compound, symmetry, method, result
MnFe2IrO6, P-1, r2SCAN+U, calculated density 7.07 g/cm³; decomposition energy ΔE_d (compound minus competing phases) 65 meV/atom
Co2Se3Zr, P21/m, r2SCAN+rVV10, calculated density 5.84 g/cm³; decomposition energy ΔE_d (compound minus competing phases) 61 meV/atom; E_coh 4.84 eV per atom; N(E_F) 0.34 per eV per atom
BiNb2O7, Pc, r2SCAN+rVV10, calculated density 6.73 g/cm³; decomposition energy ΔE_d (compound minus competing phases) 52 meV/atom; E_coh 5.99 eV per atom
ZnBe4Te5, C2, r2SCAN+rVV10, formation energy from the elements -0.47 eV per atom